- BiAlO3 (R3m), on the lattice of BiFeO3: DFT-PBEsol average nearest-neighbor distance ⟨d_NN⟩ 1.957 angstrom, mean Al-site bond distance (CN = 6) 1.955 angstrom